Relaxed structures from a DFT study of Co substituting for Al at the coincidence interface of Al-terminated θ-CuAl2(001) with O-terminated α-quartz SiO2(0001)

They can include metastable forms and reference structures, such as a clean host or a free molecule. Learned potentials proposed many of the starting structures, and made any amorphous part.

A slab (Al59CoCu30O60Si25, net moment 3 μB), relaxed in r2SCAN with the first 33 atoms held:
175
Lattice="6.0007 6.0007 0 -12.0015 6.0007 0 0 0 34.44" pbc="T T F"
Si 0.973 8.276 14.96
Si -8.948 5.575 15.169
Si -3.844 6.82 15.224
Si -0.735 3.488 15.343
Si -7.188 10.127 15.366
O -0.461 8.734 15.455
O -10.153 6.341 15.935
O -2.442 6.659 16.078
O 3.544 3.689 16.25
O -8.274 4.513 16.232
O -5.091 6.608 16.162
O 2.003 7.923 16.155
O 0.512 3.317 16.334
O -2.027 3.926 16.295
Al -1.923 8.589 16.326
O -5.868 10.186 16.315
Al -11.251 5.637 17.222
Cu -9.641 8.009 17.177
Al -3.192 2.905 17.411
Al -2.028 5.475 17.397
Cu 2.129 6.307 17.576
Al 0.736 4.32 17.81
Al -5.433 6.169 17.845
Al 3.356 4.197 17.956
Al -7.807 4.883 18.028
Cu -5.854 8.768 18.124
Cu 0.384 1.928 18.578
Cu -5.693 3.621 18.627
Al 4.371 6.695 18.581
Al -0.073 6.829 18.58
Al -7.758 7.617 18.769
Cu -3.624 4.786 19.001
Al -4.044 9.908 18.999
O -8.611 7.804 6.536
O -3.505 9.715 6.499
O -0.25 0.687 6.576
O -3.263 3.975 6.57
O 1.541 5.705 6.674
O -10.897 6.519 7.416
O -6.269 7.831 7.605
O -2.167 4.127 7.746
O 2.667 5.833 7.821
Si -4.077 9.254 7.903
Si -7.91 7.769 7.985
Si -3.748 4.032 8.113
O -5.753 9.102 8.079
Si -0.338 0.58 8.187
Si 1.139 5.423 8.216
O -3.461 7.805 8.328
O -4.452 5.331 8.738
O -4.342 2.749 8.842
O 0.854 3.966 8.791
O -8.239 6.421 8.812
O 5.198 5.305 8.989
O -8.241 8.999 8.994
O -0.687 1.847 9.101
O 0.289 6.517 9.055
O -3.821 10.295 9.144
Si -3.896 6.705 9.399
Si -0.03 3.114 9.837
Si -7.515 10.152 9.838
Si -8.953 5.438 9.856
Si 0.896 7.782 9.875
O -2.595 6.331 10.29
O -1.212 4.04 10.404
O -5.057 7.264 10.376
O -7.795 4.748 10.749
O 3.325 4.897 10.691
O -0.261 8.588 10.65
O -9.932 6.253 10.875
O 1.95 7.184 10.941
O -6.459 9.519 10.896
O 0.881 2.592 11.072
Si -1.938 5.21 11.224
Si -5.687 8.237 11.476
Si -6.908 3.725 11.588
Si 2.693 5.965 11.696
Si -10.466 7.373 11.903
O -3.105 4.444 12.047
O -0.883 5.973 12.18
O -5.739 4.554 12.347
O -6.724 7.332 12.339
O -4.511 8.784 12.452
O 1.607 5.117 12.572
O 3.805 6.693 12.606
O -1.877 9.014 12.703
O -9.252 7.947 12.83
O 0.415 0.739 12.904
Si -4.312 4.619 13.085
Si 0.268 5.689 13.272
Si -3.317 9.238 13.384
Si -7.78 7.762 13.475
Si -1.005 0.797 13.673
O -4.026 6.045 13.836
O -9.486 4.76 13.883
O 0.761 7.034 13.977
O -7.145 9.104 14.12
O -4.252 3.468 14.193
O -0.401 4.702 14.352
O -1.113 2.177 14.514
O -7.861 6.65 14.663
O 4.766 5.63 14.765
O -3.393 8.397 14.839
Cu -1.883 8.473 18.865
Cu -9.752 6.348 19.186
Cu -1.029 4.254 19.516
Cu -4.084 7.399 19.534
Cu 2.039 7.697 19.583
Cu -7.02 10.362 19.692
Al -2.113 6.311 20.616
Al 0.957 5.427 20.749
Al -6.01 8.343 20.841
Al -0.172 2.284 20.912
Al 2.879 3.486 20.936
Al -5.123 5.411 20.864
Al -0.107 8.399 20.881
Al -3.101 3.506 21.033
Al 3.912 6.306 21.073
Al -7.961 6.379 21.08
Al -2.878 9.225 21.109
Al -4.891 11.171 21.152
Cu -10.072 7.373 21.938
Cu -1.014 4.393 22.002
Cu 1.92 7.401 22.031
Cu -6.996 4.373 22.105
Cu -4.038 7.32 22.082
Cu -7.01 10.316 22.114
Al 1.011 3.377 23.221
Al -3.044 5.332 23.238
Al -0.072 6.39 23.216
Al -0.084 0.417 23.281
Al -2.001 2.324 23.267
Al -4.991 3.451 23.3
Al 2.871 5.286 23.314
Al -6.071 6.392 23.326
Al -8.025 8.284 23.262
Al -4.976 9.367 23.324
Al -9.067 5.308 23.352
Al -1.951 8.28 23.381
Cu -1.026 4.353 24.422
Cu 1.947 7.375 24.432
Cu -7.043 4.354 24.547
Cu -10.046 7.344 24.49
Cu -4.033 7.329 24.492
Cu -7.054 10.336 24.481
Al -0.087 2.312 25.62
Al 2.88 3.385 25.638
Al -3.132 3.472 25.59
Al 1.007 5.317 25.606
Al -1.972 6.389 25.636
Al 3.993 6.437 25.606
Al -6.104 8.283 25.64
Al -0.081 8.32 25.667
Al -3.108 9.384 25.668
Al -5.022 11.285 25.665
Al -5.091 5.384 25.816
Al -8.04 6.373 25.764
Cu -1.022 4.347 26.883
Cu -3.993 7.348 26.946
Cu 1.956 7.383 26.883
Cu -7.087 10.405 26.889
Cu -7.097 4.365 27.037
Cu -10.08 7.301 27.006
Co -6.375 6.77 27.559
Al -0.201 0.446 27.895
Al -2.018 2.34 27.876
Al -4.952 3.458 27.91
Al 1.059 3.454 27.879
Al -9.386 4.992 27.919
Al -3.073 5.261 27.9
Al 2.868 5.331 27.87
Al -0.038 6.36 27.923
Al -1.897 8.206 27.903
Al -8.054 8.397 27.95
Al -5.294 9.107 28.103

A slab (Al59CoCu30O60Si25, net moment 2.8 μB), relaxed in r2SCAN with the first 33 atoms held:
175
Lattice="6.0007 6.0007 0 -12.0015 6.0007 0 0 0 34.44" pbc="T T F"
Si 0.973 8.276 14.96
Si -8.948 5.575 15.169
Si -3.844 6.82 15.224
Si -0.735 3.488 15.343
Si -7.188 10.127 15.366
O -0.461 8.734 15.455
O -10.153 6.341 15.935
O -2.442 6.659 16.078
O 3.544 3.689 16.25
O -8.274 4.513 16.232
O -5.091 6.608 16.162
O 2.003 7.923 16.155
O 0.512 3.317 16.334
O -2.027 3.926 16.295
Al -1.923 8.589 16.326
O -5.868 10.186 16.315
Al -11.251 5.637 17.222
Cu -9.641 8.009 17.177
Al -3.192 2.905 17.411
Al -2.028 5.475 17.397
Cu 2.129 6.307 17.576
Al 0.736 4.32 17.81
Al -5.433 6.169 17.845
Al 3.356 4.197 17.956
Al -7.807 4.883 18.028
Cu -5.854 8.768 18.124
Cu 0.384 1.928 18.578
Cu -5.693 3.621 18.627
Al 4.371 6.695 18.581
Al -0.073 6.829 18.58
Al -7.758 7.617 18.769
Cu -3.624 4.786 19.001
Al -4.044 9.908 18.999
O -8.611 7.803 6.536
O -3.504 9.715 6.499
O -0.25 0.683 6.575
O -3.265 3.974 6.569
O 1.544 5.705 6.674
O -10.897 6.517 7.414
O -6.268 7.833 7.605
O -2.167 4.127 7.743
O 2.67 5.834 7.822
Si -4.076 9.255 7.904
Si -7.909 7.77 7.985
Si -3.747 4.032 8.113
O -5.753 9.103 8.078
Si -0.337 0.58 8.186
Si 1.141 5.425 8.215
O -3.46 7.806 8.329
O -4.452 5.332 8.737
O -4.339 2.75 8.845
O 0.855 3.968 8.791
O -8.238 6.422 8.813
O 5.2 5.306 8.991
O -8.24 9.001 8.993
O -0.685 1.849 9.098
O 0.29 6.518 9.053
O -3.82 10.296 9.144
Si -3.896 6.705 9.399
Si -0.03 3.115 9.836
Si -7.514 10.153 9.838
Si -8.952 5.439 9.856
Si 0.897 7.782 9.876
O -2.596 6.332 10.291
O -1.212 4.04 10.402
O -5.058 7.264 10.376
O -7.794 4.749 10.749
O 3.325 4.897 10.691
O -0.261 8.588 10.65
O -9.931 6.254 10.875
O 1.949 7.183 10.943
O -6.459 9.519 10.897
O 0.881 2.593 11.071
Si -1.938 5.209 11.224
Si -5.687 8.237 11.476
Si -6.907 3.725 11.588
Si 2.693 5.964 11.697
Si -10.466 7.373 11.902
O -3.103 4.443 12.048
O -0.881 5.972 12.18
O -5.737 4.554 12.346
O -6.723 7.332 12.34
O -4.511 8.783 12.452
O 1.608 5.116 12.574
O 3.806 6.693 12.606
O -1.877 9.015 12.703
O -9.252 7.948 12.83
O 0.416 0.74 12.904
Si -4.312 4.619 13.085
Si 0.268 5.689 13.272
Si -3.317 9.238 13.384
Si -7.78 7.762 13.475
Si -1.005 0.797 13.672
O -4.025 6.045 13.836
O -9.487 4.76 13.883
O 0.761 7.034 13.977
O -7.144 9.104 14.12
O -4.252 3.468 14.194
O -0.402 4.702 14.352
O -1.113 2.177 14.514
O -7.861 6.651 14.663
O 4.766 5.63 14.764
O -3.392 8.397 14.839
Cu -1.884 8.475 18.866
Cu -9.755 6.344 19.182
Cu -1.026 4.247 19.515
Cu -4.089 7.4 19.535
Cu 2.038 7.691 19.582
Cu -7.033 10.352 19.714
Al -2.113 6.305 20.616
Al 0.963 5.42 20.736
Al -0.155 2.277 20.913
Al -5.119 5.403 20.862
Al -6.012 8.344 20.852
Al -0.106 8.39 20.881
Al -3.098 3.495 21.029
Al 2.887 3.473 20.96
Al 3.925 6.292 21.088
Al -7.975 6.391 21.08
Al -2.885 9.224 21.107
Al -4.908 11.179 21.156
Cu -1.006 4.385 21.994
Cu -10.075 7.366 21.973
Cu 1.93 7.383 22.031
Cu -7 4.378 22.087
Cu -4.038 7.318 22.072
Cu -7.01 10.311 22.161
Al 1.025 3.372 23.234
Al -3.05 5.32 23.226
Al -0.054 6.391 23.216
Al -0.074 0.396 23.338
Al -1.983 2.302 23.256
Al -4.991 3.417 23.279
Al -9.078 5.306 23.339
Al 2.897 5.264 23.346
Al -6.079 6.418 23.299
Al -8.034 8.301 23.315
Al -4.982 9.37 23.34
Al -1.92 8.294 23.379
Cu -1.011 4.357 24.392
Cu 1.973 7.358 24.441
Cu -7.02 4.37 24.513
Cu -10.039 7.342 24.527
Cu -4.006 7.343 24.46
Cu -7.029 10.33 24.569
Al -0.091 2.309 25.611
Al -3.065 3.416 25.571
Al -4.954 5.296 25.59
Al 1.055 5.315 25.594
Al 3.984 6.393 25.648
Al -1.872 6.454 25.562
Al -8.003 6.379 25.688
Al -6.061 8.263 25.681
Al -3.078 9.433 25.653
Al 2.94 3.329 25.785
Al 0.066 8.431 25.807
Al -5.039 11.329 25.788
Cu -0.978 4.377 26.799
Cu -3.965 7.371 26.864
Cu 1.99 7.377 26.928
Cu -7.012 4.346 26.982
Cu -10.054 7.318 27.073
Cu -7.058 10.339 27.067
Co -4.532 3.863 27.508
Al -0.408 0.689 27.89
Al 0.954 3.417 27.94
Al -9.143 5.141 27.938
Al 2.794 5.28 27.918
Al -0.027 6.339 27.926
Al -7.72 8.005 27.923
Al -1.899 8.225 27.887
Al -2.862 5.46 27.982
Al -4.994 9.3 27.985
Al -2.271 2.661 28.084
Al -5.747 6.138 28.088

A slab (Al59CoCu30O60Si25, net moment 2.8 μB), relaxed in r2SCAN with the first 33 atoms held:
175
Lattice="6.0007 6.0007 0 -12.0015 6.0007 0 0 0 34.44" pbc="T T F"
Si 0.973 8.276 14.96
Si -8.948 5.575 15.169
Si -3.844 6.82 15.224
Si -0.735 3.488 15.343
Si -7.188 10.127 15.366
O -0.461 8.734 15.455
O -10.153 6.341 15.935
O -2.442 6.659 16.078
O 3.544 3.689 16.25
O -8.274 4.513 16.232
O -5.091 6.608 16.162
O 2.003 7.923 16.155
O 0.512 3.317 16.334
O -2.027 3.926 16.295
Al -1.923 8.589 16.326
O -5.868 10.186 16.315
Al -11.251 5.637 17.222
Cu -9.641 8.009 17.177
Al -3.192 2.905 17.411
Al -2.028 5.475 17.397
Cu 2.129 6.307 17.576
Al 0.736 4.32 17.81
Al -5.433 6.169 17.845
Al 3.356 4.197 17.956
Al -7.807 4.883 18.028
Cu -5.854 8.768 18.124
Cu 0.384 1.928 18.578
Cu -5.693 3.621 18.627
Al 4.371 6.695 18.581
Al -0.073 6.829 18.58
Al -7.758 7.617 18.769
Cu -3.624 4.786 19.001
Al -4.044 9.908 18.999
O -8.607 7.801 6.536
O -3.499 9.715 6.5
O -0.247 0.682 6.576
O -3.265 3.975 6.569
O 1.544 5.705 6.672
O -10.894 6.516 7.415
O -6.264 7.832 7.608
O -2.166 4.129 7.743
O 2.67 5.834 7.819
Si -4.073 9.255 7.904
Si -7.906 7.77 7.986
Si -3.747 4.034 8.113
O -5.751 9.106 8.076
Si -0.334 0.58 8.187
Si 1.141 5.426 8.214
O -3.458 7.807 8.33
O -4.452 5.333 8.737
O -4.338 2.751 8.846
O 0.856 3.969 8.79
O -8.236 6.423 8.815
O 5.202 5.308 8.993
O -8.239 9.002 8.991
O -0.684 1.85 9.096
O 0.291 6.519 9.052
O -3.819 10.297 9.144
Si -3.896 6.706 9.4
Si -0.029 3.116 9.835
Si -7.514 10.153 9.838
Si -8.951 5.439 9.857
Si 0.897 7.783 9.876
O -2.596 6.332 10.292
O -1.212 4.041 10.402
O -5.058 7.265 10.376
O -0.262 8.588 10.649
O 3.323 4.898 10.69
O -7.794 4.75 10.751
O -9.931 6.254 10.875
O 1.948 7.183 10.943
O -6.46 9.518 10.898
O 0.881 2.594 11.071
Si -1.937 5.21 11.224
Si -5.687 8.237 11.476
Si -6.907 3.725 11.588
Si 2.693 5.964 11.697
Si -10.466 7.374 11.902
O -3.103 4.443 12.048
O -0.881 5.973 12.18
O -5.737 4.554 12.346
O -6.723 7.331 12.341
O -4.51 8.784 12.451
O 1.608 5.115 12.575
O 3.806 6.692 12.606
O -1.876 9.015 12.703
O -9.252 7.948 12.829
O 0.416 0.741 12.904
Si -4.311 4.619 13.085
Si 0.268 5.689 13.272
Si -3.317 9.239 13.383
Si -7.78 7.762 13.475
Si -1.005 0.797 13.672
O -4.025 6.045 13.836
O -9.486 4.76 13.883
O 0.761 7.034 13.977
O -7.145 9.104 14.12
O -4.251 3.468 14.194
O -0.402 4.702 14.353
O -1.113 2.177 14.514
O -7.862 6.651 14.663
O 4.766 5.63 14.765
O -3.393 8.397 14.839
Cu -1.884 8.472 18.871
Cu -9.749 6.35 19.204
Cu -1.041 4.282 19.506
Cu -4.087 7.396 19.546
Cu 2.034 7.693 19.583
Cu -7.022 10.359 19.69
Al -2.122 6.322 20.638
Al 0.943 5.438 20.753
Al -6.009 8.342 20.846
Al -0.185 2.304 20.892
Al 2.867 3.51 20.913
Al -5.121 5.422 20.882
Al -0.11 8.408 20.88
Al -3.111 3.502 21.023
Al 3.907 6.309 21.072
Al -7.942 6.365 21.073
Al -2.878 9.217 21.119
Al -4.9 11.155 21.143
Cu -10.081 7.374 21.879
Cu -1.032 4.399 21.99
Cu 1.909 7.403 22.034
Cu -6.998 4.371 22.136
Cu -4.045 7.327 22.125
Cu -7.017 10.315 22.111
Al 1.012 3.394 23.182
Al -3.064 5.337 23.25
Al -0.093 6.41 23.212
Al -8.022 8.291 23.225
Al -0.116 0.403 23.261
Al -2.016 2.309 23.258
Al -4.992 3.438 23.31
Al -9.072 5.281 23.33
Al 2.889 5.293 23.314
Al -4.987 9.367 23.34
Al -6.073 6.399 23.367
Al -1.977 8.299 23.434
Cu -1.027 4.345 24.384
Cu -10.068 7.343 24.384
Cu 1.953 7.355 24.444
Cu -7.049 10.327 24.492
Cu -7.028 4.36 24.585
Cu -4.046 7.349 24.564
Al -0.171 2.22 25.521
Al -3.122 3.405 25.581
Al 2.879 3.379 25.575
Al 1 5.3 25.557
Al -8.018 6.445 25.636
Al -1.953 6.379 25.613
Al -5.015 11.275 25.611
Al -6.089 8.338 25.703
Al -0.042 8.313 25.672
Al -5.018 5.355 25.803
Al 3.869 6.264 25.787
Al -3.048 9.388 25.809
Cu -1.07 4.295 26.786
Cu -10.105 7.317 26.819
Cu 1.951 7.325 26.937
Cu -7.08 10.351 26.965
Cu -7.012 4.356 27.086
Cu -4.037 7.383 27.069
Co 2.44 4.838 27.497
Al -0.123 0.423 27.884
Al -1.99 2.307 27.873
Al -4.824 3.451 27.92
Al -2.976 5.302 27.942
Al -6.403 6.708 27.909
Al -1.661 7.986 27.888
Al -4.954 9.56 27.938
Al 0.802 3.205 27.973
Al -9.091 5.395 27.964
Al 0.197 6.021 28.093
Al -8.353 8.568 28.082

A slab (Al59CoCu30O60Si25, net moment 2.8 μB), relaxed in r2SCAN with the first 33 atoms held:
175
Lattice="6.0007 6.0007 0 -12.0015 6.0007 0 0 0 34.44" pbc="T T F"
Si 0.973 8.276 14.96
Si -8.948 5.575 15.169
Si -3.844 6.82 15.224
Si -0.735 3.488 15.343
Si -7.188 10.127 15.366
O -0.461 8.734 15.455
O -10.153 6.341 15.935
O -2.442 6.659 16.078
O 3.544 3.689 16.25
O -8.274 4.513 16.232
O -5.091 6.608 16.162
O 2.003 7.923 16.155
O 0.512 3.317 16.334
O -2.027 3.926 16.295
Al -1.923 8.589 16.326
O -5.868 10.186 16.315
Al -11.251 5.637 17.222
Cu -9.641 8.009 17.177
Al -3.192 2.905 17.411
Al -2.028 5.475 17.397
Cu 2.129 6.307 17.576
Al 0.736 4.32 17.81
Al -5.433 6.169 17.845
Al 3.356 4.197 17.956
Al -7.807 4.883 18.028
Cu -5.854 8.768 18.124
Cu 0.384 1.928 18.578
Cu -5.693 3.621 18.627
Al 4.371 6.695 18.581
Al -0.073 6.829 18.58
Al -7.758 7.617 18.769
Cu -3.624 4.786 19.001
Al -4.044 9.908 18.999
O -8.61 7.802 6.536
O -3.503 9.716 6.5
O -0.25 0.685 6.576
O -3.264 3.974 6.57
O 1.543 5.704 6.675
O -10.897 6.518 7.415
O -6.268 7.831 7.606
O -2.166 4.127 7.745
O 2.669 5.832 7.822
Si -4.076 9.254 7.904
Si -7.909 7.769 7.986
Si -3.747 4.031 8.113
O -5.753 9.102 8.078
Si -0.337 0.579 8.187
Si 1.14 5.423 8.216
O -3.461 7.805 8.329
O -4.452 5.33 8.738
O -4.34 2.748 8.844
O 0.855 3.966 8.791
O -8.238 6.421 8.813
O 5.199 5.305 8.99
O -8.24 8.999 8.994
O -0.686 1.848 9.1
O 0.289 6.517 9.054
O -3.82 10.295 9.144
Si -3.896 6.704 9.4
Si -0.031 3.114 9.837
Si -7.514 10.152 9.838
Si -8.953 5.438 9.856
Si 0.897 7.781 9.876
O -2.596 6.331 10.291
O -1.213 4.039 10.403
O -5.058 7.263 10.377
O -7.794 4.748 10.75
O 3.325 4.896 10.692
O -0.261 8.588 10.65
O -9.932 6.253 10.875
O 1.949 7.183 10.942
O -6.458 9.519 10.896
O 0.88 2.592 11.072
Si -1.938 5.209 11.224
Si -5.687 8.236 11.476
Si -6.907 3.724 11.588
Si 2.693 5.964 11.697
Si -10.466 7.372 11.903
O -3.104 4.443 12.048
O -0.882 5.972 12.18
O -5.738 4.554 12.347
O -6.724 7.332 12.34
O -4.511 8.783 12.452
O 1.607 5.116 12.574
O 3.806 6.693 12.606
O -1.877 9.014 12.703
O -9.252 7.947 12.83
O 0.415 0.739 12.904
Si -4.312 4.619 13.086
Si 0.268 5.689 13.272
Si -3.317 9.238 13.384
Si -7.78 7.762 13.475
Si -1.005 0.797 13.673
O -4.025 6.045 13.836
O -9.486 4.76 13.882
O 0.761 7.034 13.976
O -7.145 9.104 14.12
O -4.252 3.468 14.194
O -0.402 4.703 14.353
O -1.113 2.177 14.514
O -7.861 6.651 14.663
O 4.765 5.63 14.766
O -3.392 8.397 14.839
Cu -1.883 8.472 18.869
Cu -9.753 6.348 19.184
Cu -1.035 4.271 19.522
Cu -4.088 7.404 19.53
Cu 2.039 7.686 19.602
Cu -7.027 10.359 19.688
Al -2.124 6.308 20.621
Al -5.125 5.419 20.847
Al 0.934 5.45 20.779
Al -6.024 8.338 20.841
Al -0.205 2.301 20.904
Al 2.854 3.508 20.897
Al -0.1 8.39 20.885
Al -3.102 3.505 21.045
Al 3.876 6.309 21.073
Al -7.965 6.366 21.056
Al -2.884 9.232 21.11
Al -4.912 11.165 21.137
Cu -10.092 7.382 21.88
Cu -1.025 4.404 22.04
Cu -6.986 4.373 22.082
Cu -4.041 7.321 22.077
Cu 1.911 7.409 22.079
Cu -7.035 10.329 22.104
Al 0.997 3.399 23.206
Al -8.037 8.312 23.216
Al -0.117 0.428 23.25
Al -2.015 2.343 23.32
Al -4.982 3.438 23.315
Al -9.084 5.293 23.299
Al -3.048 5.338 23.26
Al 2.863 5.293 23.34
Al -6.076 6.428 23.307
Al -0.06 6.389 23.29
Al -5.005 9.363 23.304
Al -1.946 8.28 23.377
Cu -10.055 7.353 24.388
Cu -7.029 4.384 24.499
Cu -1.025 4.371 24.487
Cu -4.036 7.356 24.482
Cu 1.963 7.367 24.518
Cu -7.048 10.345 24.48
Al -0.076 2.299 25.591
Al 2.903 3.415 25.603
Al -2.01 6.398 25.645
Al 3.997 6.374 25.649
Al -7.933 6.515 25.57
Al -3.096 9.431 25.614
Al -5.001 11.311 25.586
Al -3.043 3.373 25.741
Al -4.945 5.319 25.654
Al 0.968 5.342 25.745
Al -0.093 8.332 25.672
Al -5.982 8.435 25.81
Cu -10.026 7.387 26.821
Cu -6.991 4.406 26.905
Cu -7.037 10.367 26.945
Cu -1.038 4.34 27.005
Cu 1.955 7.343 27.039
Cu -4.055 7.373 26.951
Co -4.579 9.832 27.516
Al -1.698 2.017 27.86
Al 1.017 3.346 27.93
Al -4.963 3.468 27.934
Al 2.867 5.194 27.915
Al -3.133 5.314 27.934
Al -6.174 6.5 27.88
Al -0.39 6.672 27.89
Al -8.057 8.345 27.93
Al -8.953 5.467 27.956
Al -11.769 6.122 28.078
Al -2.285 8.615 28.096

A slab (Al59CoCu30O60Si25, net moment 2.9 μB), relaxed in r2SCAN with the first 33 atoms held:
175
Lattice="6.0007 6.0007 0 -12.0015 6.0007 0 0 0 34.44" pbc="T T F"
Si 0.973 8.276 14.96
Si -8.948 5.575 15.169
Si -3.844 6.82 15.224
Si -0.735 3.488 15.343
Si -7.188 10.127 15.366
O -0.461 8.734 15.455
O -10.153 6.341 15.935
O -2.442 6.659 16.078
O 3.544 3.689 16.25
O -8.274 4.513 16.232
O -5.091 6.608 16.162
O 2.003 7.923 16.155
O 0.512 3.317 16.334
O -2.027 3.926 16.295
Al -1.923 8.589 16.326
O -5.868 10.186 16.315
Al -11.251 5.637 17.222
Cu -9.641 8.009 17.177
Al -3.192 2.905 17.411
Al -2.028 5.475 17.397
Cu 2.129 6.307 17.576
Al 0.736 4.32 17.81
Al -5.433 6.169 17.845
Al 3.356 4.197 17.956
Al -7.807 4.883 18.028
Cu -5.854 8.768 18.124
Cu 0.384 1.928 18.578
Cu -5.693 3.621 18.627
Al 4.371 6.695 18.581
Al -0.073 6.829 18.58
Al -7.758 7.617 18.769
Cu -3.624 4.786 19.001
Al -4.044 9.908 18.999
O -8.612 7.802 6.537
O -3.504 9.715 6.499
O -0.253 0.677 6.575
O -3.264 3.974 6.569
O 1.549 5.706 6.676
O -10.899 6.513 7.411
O -6.268 7.832 7.605
O -2.167 4.128 7.744
O 2.671 5.835 7.825
Si -4.076 9.254 7.904
Si -7.909 7.769 7.986
Si -3.748 4.032 8.113
O -5.753 9.103 8.079
Si -0.337 0.578 8.186
Si 1.142 5.425 8.216
O -3.461 7.805 8.329
O -4.453 5.331 8.737
O -4.34 2.749 8.845
O 0.856 3.968 8.791
O -8.238 6.421 8.813
O 5.201 5.306 8.994
O -8.24 9 8.993
O -0.684 1.849 9.096
O 0.289 6.518 9.053
O -3.82 10.295 9.144
Si -3.896 6.704 9.399
Si -0.029 3.114 9.835
Si -7.514 10.152 9.84
Si -8.952 5.438 9.856
Si 0.897 7.781 9.876
O -2.595 6.33 10.29
O -1.212 4.038 10.403
O -5.056 7.263 10.377
O -7.793 4.748 10.749
O 3.325 4.895 10.694
O -0.261 8.587 10.651
O -9.931 6.252 10.876
O 1.949 7.181 10.941
O -6.459 9.517 10.897
O 0.882 2.591 11.07
Si -1.937 5.208 11.223
Si -5.686 8.235 11.477
Si -6.907 3.725 11.588
Si 2.693 5.963 11.698
Si -10.465 7.372 11.902
O -3.104 4.443 12.047
O -0.882 5.971 12.179
O -5.737 4.554 12.347
O -6.723 7.33 12.341
O -4.511 8.783 12.453
O 1.608 5.116 12.575
O 3.806 6.693 12.606
O -1.877 9.014 12.703
O -9.252 7.947 12.83
O 0.415 0.74 12.904
Si -4.311 4.619 13.086
Si 0.267 5.689 13.272
Si -3.317 9.238 13.384
Si -7.78 7.762 13.475
Si -1.005 0.797 13.672
O -4.024 6.045 13.836
O -9.486 4.76 13.882
O 0.76 7.035 13.975
O -7.144 9.104 14.12
O -4.252 3.468 14.194
O -0.402 4.703 14.353
O -1.113 2.177 14.514
O -7.861 6.651 14.664
O 4.766 5.63 14.765
O -3.392 8.397 14.839
Cu -1.892 8.466 18.869
Cu -9.761 6.351 19.197
Cu -1.032 4.279 19.503
Cu -4.105 7.405 19.55
Cu 2.036 7.703 19.579
Cu -7.013 10.344 19.694
Al -2.129 6.32 20.614
Al 0.972 5.428 20.744
Al -0.215 2.283 20.88
Al 2.898 3.483 20.929
Al -5.124 5.42 20.883
Al -6.038 8.318 20.878
Al -0.104 8.395 20.879
Al -3.112 3.515 21.029
Al 3.898 6.271 21.065
Al -7.971 6.353 21.063
Al -2.89 9.22 21.121
Al -4.874 11.149 21.169
Cu -10.096 7.38 21.855
Cu -1.012 4.404 21.978
Cu 1.929 7.401 22.029
Cu -6.992 4.361 22.098
Cu -4.066 7.325 22.11
Cu -7.002 10.295 22.126
Al -0.098 0.414 23.248
Al -1.997 2.329 23.243
Al 1.014 3.401 23.15
Al -3.044 5.345 23.232
Al -0.055 6.398 23.21
Al -4.974 3.437 23.292
Al 2.909 5.267 23.329
Al -8.03 8.256 23.273
Al -9.002 5.362 23.405
Al -6.118 6.401 23.393
Al -1.942 8.292 23.385
Al -4.942 9.396 23.355
Cu -1.009 4.37 24.384
Cu -10.098 7.387 24.378
Cu 1.99 7.351 24.439
Cu -6.985 4.342 24.545
Cu -4.012 7.359 24.515
Cu -7.002 10.357 24.505
Co -7.939 6.624 25.474
Al -0.103 2.313 25.552
Al 2.964 3.338 25.613
Al -3.053 3.422 25.594
Al 1.052 5.28 25.586
Al -1.956 6.384 25.609
Al 4.026 6.385 25.644
Al -4.933 11.334 25.597
Al -4.969 5.321 25.691
Al -6.14 8.255 25.683
Al -0.03 8.265 25.667
Al -3.044 9.427 25.673
Cu -1 4.336 26.833
Cu -10.084 7.388 26.828
Cu 2.008 7.338 26.907
Cu -6.95 4.257 26.964
Cu -4.057 7.364 26.983
Cu -7.009 10.345 26.963
Al -8.935 5.444 27.671
Al -1.913 2.284 27.839
Al -6.256 6.435 27.791
Al -8.045 8.251 27.849
Al -4.817 9.582 27.834
Al -0.073 0.42 27.866
Al 1.013 3.394 27.86
Al -4.802 3.473 27.867
Al 2.866 5.221 27.857
Al -2.984 5.318 27.91
Al -0.028 6.323 27.895
Al -1.908 8.169 27.873
